{"formula": "Cs2K2ZnP2", "sg": "R-3m", "case": "+0.75% (11-20) biaxial strain", "xc": "PBEsol", "average volume per atom [Å3/atom]": 37.5}
{"formula": "MgTi2Pd3", "sg": "P4/mmm", "xc": "SOGGA", "average volume per atom [Å3/atom]": 15.1}
{"formula": "Zn3Ga2Se6", "sg": "R3", "case": "+1% [0001] uniaxial strain", "xc": "PET-OMAD-S (machine-learned potential)", "average volume per atom [Å3/atom]": 23.5}
{"formula": "Si2TiS3Se3", "sg": "P3m1", "xc": "optPBE-vdW", "average volume per atom [Å3/atom]": 21.0}